At the rev-vdW-DF2 level, cyclic C(CH$_2$CH$_3$)(O)CHCHCHCH adsorbed on the Ru(0001) surface shows a nearest surface Ru distance from adsorbate O of 2.09 angstrom, a nearest surface Ru distance from adsorbate C of 2.15 angstrom, a r$_{max}$(C–C), adsorbate-internal bonds of 1.54 angstrom and an intramolecular C–O bond length of the adsorbed species of 1.48 angstrom.